DFT results

Crystal	Space group	System	Functional	Remark	Result
tetragonal CrPt5 (1 0 1)	P4/mmm	10.6 Å film	PBEsol	doubtful: the cells may be in different spin or electronic states, so their differences needn't come from the stated change	spin polarization ratio near the Fermi energy 4.66 %; largest atomic spin magnetic moment 1.478 Bohr magnetons
orthorhombic ScZnVO4	Imma	S incorporated on the O sublattice (next to 2 Sc, 1 V and 1 Zn), 1 in 16	r2SCAN	-	spin polarization ratio near the Fermi energy 99.96 %; net spin magnetization integrated over the cell 8 Bohr magnetons; largest atomic spin magnetic moment 1.666 Bohr magnetons
cubic HfCoPdIn	F-43m	Ni incorporated on the Pd sublattice, 1 in 8	PBEsol	doubtful: the average over energy may be far from the value at the Fermi level itself, and can even change the other way	spin polarization ratio near the Fermi energy -8.53 %
monoclinic Hf2VTe6	C2/m	two-dimensional crystal, 2 layers	HSE06+D3(BJ)	-	spin polarization ratio near the Fermi energy 18.64 %; largest atomic spin magnetic moment 2.000 Bohr magnetons